Simulation summary

Q: What does rev-vdW-DF2 give for Cp adsorbed on Si-terminated TaSi2(10-12) (remark: this method missed its lab check)?
A: The formation energy with CH4(g) and H2(g) as reference states is 5.19 eV.

Q: What does RPBE//rev-vdW-DF2 give for SiHI2 adsorbed on Si-terminated CoSi2(111) precovered with 16.1 Si per nm² (1.12 nm² cell) (remark: the same calculation in rev-vdW-DF2 missed its lab check on clean surfaces)?
A: The ΔE_form with HI, SiH4 and H2 gases as the energy reference is -1.44 eV.

Task: estimate the optB88-vdW//rev-vdW-DF2 result for AlH2_ads on molybdenum (110) (remark: the same calculation in rev-vdW-DF2 missed its lab check; some starts fell apart, so it may be short-lived).
Answer: formation energy using bulk aluminum and the gas-phase H2 molecule as references -1.42 eV

Task: estimate the r²SCAN+rVV10//rev-vdW-DF2 result for CH3CH2CHC adsorbate on Mo3Si(110), Si-terminated (remark: the same calculation in rev-vdW-DF2 missed its lab check).
Answer: formation energy with CH4(g) and H2(g) as reference states 3.65 eV

Task: estimate the rev-vdW-DF2 result for SiClOCH(CH2N(CH3)2)(CH3) adsorbed on the mixed Ni/Si-terminated NiSi(111) surface (remark: this method missed its lab check).
Answer: formation energy (against CH4(g), NH3(g), H2O(g), SiH4(g), HCl(g) and H2(g)) 1.04 eV

Task: estimate the r²SCAN+rVV10//rev-vdW-DF2 result for CH3O on Ir(111) with 13.6 preadsorbed F atoms per nm² (slab area 1.03 × 10⁻¹⁴ cm² per cell) (remark: the same calculation in rev-vdW-DF2 missed its lab check on clean surfaces).
Answer: ΔE_form with CH4, H2O and H2 gases as the energy reference 0.77 eV and ΔΔE_ads vs. clean surface (positive = weaker binding) -0.33 eV

Q: What does DD-PBE0 give for F on O's site in amorphous InGaZnO4 (cooled at 270 K/ps) (at an O site originally bonded to Zn at 1.89 Å, Zn at 1.95 Å, Zn at 2.10 Å, In at 2.17 Å, Fermi level at the conduction band minimum, against ½F2 and ½O2) (remark: a learned potential made the glass; not checked against measurements; one site in one model)?
A: The E^f (q = +1) is -0.16 eV.

Task: estimate the rev-vdW-DF2 result for CCCHCC adsorbed on Al/Rh-terminated RhAl(110) (remark: this method missed its lab check).
Answer: formation energy with CH4(g) and H2(g) as reference states 8.26 eV